First-principles data

With PET-OMat-S (machine-learned potential), we obtain for TaW (Cmmm, #65) a bulk modulus K of 236 GPa.